Compound & Symmetry & Case & Theory & Remark & Result \\
\hline
zirconium disulfide & P-3m1, no. 164 & (0001) plane strained biaxially by -1.5%, remaining dimensions unchanged & GW (G₀W₀@PBEsol) & - & calculated smallest direct gap 2.202 eV \\
Sr2TiZrO6 & P4/mmm & - & GGA-PBE & - & density 5.107 g/cm³; mean distance to the nearest neighbour 2.165 Å; lattice constant a 5.720 Å; lattice constant c 4.078 Å; mean distance from the Zr site to its 6 nearest neighbours 2.067 Å \\
LaSbSc$_{2}$O$_{6}$ & R32, no. 155 & at a pressure of 12 GPa & GGA-PBEsol & - & volume 12.0 Å³/atom \\
TiVO$_{3}$ & R-3, no. 148 & biaxial ε$_{∥}$ = +2%, (11-20) plane & GGA-PBE & - & volume 10.6 Å³/atom \\
ScPb$_{2}$NbO$_{6}$ & Amm2, no. 38 & biaxial ε$_{∥}$ = -1.5%, (001) plane & MS2 & doubtful & mean electron effective mass 0.35 m_e \\
cubic perovskite CsCdF3 & Pm-3m & - & GGA-PBE & - & mean electron effective mass 0.41 m_e \\
HfTa$_{2}$C$_{3}$ & Immm, no. 71 & (001) plane strained biaxially by -1.5%, remaining dimensions unchanged & DFT-LDA & - & mean distance to the nearest neighbour 2.196 Å; shortest distance from Ta to its first shell of neighbours 2.195 Å; longest distance from Ta to its first shell of neighbours 2.204 Å \\
molybdenum ditelluride & - & two-dimensional structure & HSE06@PBE & - & electron affinity 3.29 eV \\